| Crystal | Symmetry | System | Theory | Remark | Result |
|---|---|---|---|---|---|
| a-Ga-Zn-O (cation ratio Ga:Zn = 2:1) | - | O atom (bonded to 2 Ga and 1 Zn at 1.85 to 1.94 Å), pristine, quenched model 7 | DFT (r2SCAN) | such values missed their lab check; a learned potential made the glass | C_Q (e²qQ/h) of ¹⁷O 5.27 MHz; electric field gradient asymmetry parameter 0.76 |
| individual molybdenum adatom on a two-monolayer pseudomorphic cobalt film on Rh(111) | - | - | transition-state theory on PBEsol | not checked against measurements; a lower route may have been missed; it's partly embedded in the top layer; functionals disagree on its spin; the added element's arrangement is assumed; the prefactor is assumed, and may be tenfold off | surface exchange rate per path for the adatom at 25 °C 920 s⁻¹; surface exchange rate per path for the adatom at 100 °C 79000 s⁻¹; surface exchange rate per path for the adatom at 250 °C 1.3e+07 s⁻¹; surface exchange rate per path for the adatom at 400 °C 2.2e+08 s⁻¹ |
| sphalerite zinc selenide | - | F_Se, q = +1, F displaced from the lattice site after relaxation | DFT (r2SCAN) | - | distance of the fluorine atom from its nominal lattice position 0.62 Å |
| LaCl3(10-10) facet | - | reaction La(SCH3)2* + Cl* → La vacancy + LaCl(SCH3)2(g) at a top La atom (originally bonded to 8 Cl), 1.96 nm² slab cell | HSE06-D3(BJ)//r²SCAN+rVV10 | not checked against measurements | E_des(etch product) 6.15 eV |
| orthorhombic antimony selenide | #62 | Ag_i | DD-RSH-CAM | a lower state may be missing; this method missed its lab check | minimum stable charge state -1 e |
| ferroelectric LiTaO3 | R3c | Au on Li's site | DFT (r2SCAN) | the spin is unsure | number of unpaired spins in charge state +4 0.0; number of unpaired spins in charge state +3 1; number of unpaired spins in charge state 0 0.0; Au site-projected magnetic moment inside the PAW augmentation sphere, defect charge +3 0.37 μB |
| borophosphosilicate glass (BPSG) with 3 B and 2 P atoms per 14 Si atoms (Si28B6P4O75 cell) | - | reaction B-O + H2S → B-SH + H-O of one molecule with one B-O bond, arithmetic mean across 3 typical bonds | r²SCAN on r²SCAN+rVV10 geometries | barely checked against measurements; the glass is a bond-switching model; probably about 0.2 eV too low, to judge by coupled cluster on molecules; at some sites the attacked bond doesn't fully break | ETS (vs. free gas + empty glass) 2.16 eV; Ea (from the molecule's lowest state next to the bond) 1.91 eV |
| aqueous conversion of [Ce(C6H5O3)(H2O)6]²⁺ (dodecahedral, doublet, ligand bound by 1 carbonyl O and 1 phenolic O) to [Ce(C6H5O3)(H2O)7]²⁺ (dodecahedral, doublet, ligand bound by 1 phenolic O) | - | balanced by liquid water; ligand, in any protonation state: maltolate | r²SCAN-D4/SMD//B3LYP-D4 with no outer waters | not checked against measurements; Ce's f orbital was held fixed, which can move it by several kJ/mol | standard Gibbs free energy change at 25 °C 19.3 kJ mol⁻¹ |
| wurtzite aluminum nitride | - | Cr_Al, charge -1, spin 2, about C3v symmetry, nucleus: N with 3 Al at 1.86 Å and 1 Cr at 2.03 Å, 2.03 Å from the atom with the most spin | hybrid DFT (HSE06) | - | a_iso(¹⁴N) -2.25 MHz; nitrogen-14 anisotropic hyperfine parameter (A∥ − a)/2 -0.42 MHz; CQ(¹⁴N) 0.21 MHz; asymmetry parameter η 0.00; integrated spin magnetization in the atom's Voronoi volume 0.038 electrons; spin-up minus spin-down s occupation in the atom's PAW sphere -0.003 electrons |
| rutile (titanium dioxide) | - | (Mg_Ti + V_O) complex, charge -1, spin 1/2, about C1 symmetry, nucleus: Ti with 6 O at 1.91 to 2.03 Å, 3.53 Å from the atom with the most spin, mean of 2 alike | DD-PBE0 on HSE06 geometries | hardly checked against measurements for such a metal; much of the isotropic part may be the PAW potential's error; the orbital term is left out, and may be large | ⁴⁷Ti isotropic hyperfine coupling constant -1.81 MHz |
| interstitial O near the interfaces of Hf0.5Zr0.5O2 over SiO2 on Si(001) | - | 1.5 Å into the amorphous SiO2 from interface 2, the first interface of SiO2 with Hf0.5Zr0.5O2, bonded to 1 O + 1 Si at charge 0, bonded to 2 Si at charge -2 | hybrid DFT (HSE06) | one site in one model; the defect moves or rebonds away from this site; its depth differs with its charge | spin-only total magnetic moment of the supercell, charge state -1 1 μB; shortest bond length of the O atom, to Si, charge state -1 1.667 Å; atomic charge of O in the intrinsic atomic orbital basis, charge state -1 -0.69 e; Hirshfeld spin population of the most spin-polarized atom, O, charge state -1 0.55 μB |
| the reaction cyclo[CCHCHCHCHCH]* → CHCHCHCHCCH* on Cu(111) | - | - | RPBE//rev-vdW-DF2 | - | activation barrier relative to the adsorbed reactant 2.95 eV |
| the reaction Al(CH3)2Cl* → Al(CH3)Cl* + CH3* on Al-terminated Al3Ta(110) precovered with 17.2 Al per nm² | - | 1.4 nm² cell | harmonic transition-state theory on RPBE//rev-vdW-DF2 | may be too fast, as any rise to the separated fragments isn't counted | log10 of the forward rate coefficient in s⁻¹ at 200 °C 7.3; log10 of the forward rate coefficient in s⁻¹ at 300 °C 8.1; log10 of the forward rate coefficient in s⁻¹ at 400 °C 8.6; log10 of the reactive sticking coefficient at 300 °C -7.7 |
| wurtzite Al0.75Sc0.25N:C,O (4.17% C and 4.17% O on an anion-site basis) | - | cell relaxed to zero stress, single Al36Sc12C2N44O2 SQS, all units switched together via the layered hexagonal phase | DFT (r2SCAN) | not checked against measurements | ferroelectric switching barrier 123.2 meV per formula unit; total energy change on polarization reversal with the dopant configuration frozen 3.9 meV per formula unit; c-axis spontaneous polarization, half the polarization change on switching 110.3 μC cm⁻² |
| ZrSiO4 (zirconium silicate) | #141 | (N_O + V_O) complex, charge +3, atom: O with 1 N at 1.56 Å, 1 Si at 1.72 Å and 1 Zr at 2.18 Å, 1.6 Å from the defect | HSE06 ΔSCF on r²SCAN geometries | such values missed their lab check | ΔEB(O 1s) relative to the perfect crystal 3.01 eV |
| Ni(CH2CHCH2)2* → Ni(CH2CHCH2)(CH2CCH2)* + H* on the Ni-terminated δ-Ni2Si(100) surface (b < a < c setting) with 13.4 Si/nm² preadsorbed | - | slab cell with a surface area of 1.05 nm² | rev-vdW-DF2 | this method missed its lab check on clean surfaces' barriers; the barrier may be far too high, as the path may not begin at the reactant's lowest pose; the surface itself rearranges; the clean surface was searched harder than the layer; DFT didn't follow the whole path; it binds differently on the clean surface | transition-state energy relative to that on the clean surface, both referenced to the gas phase 0.76 eV |